Computed values

SevenNet-l3i5+D3(BJ) (machine-learned potential) run on 3R-MoSe2 (space group R3m) finished: V/N = 19.9 Å^3/atom
DFT (PBE) run on InGaPAs (space group R3m), neutral Ga vacancy, 28-atom cell, from the pure elements finished: energy of formation = 3.64 eV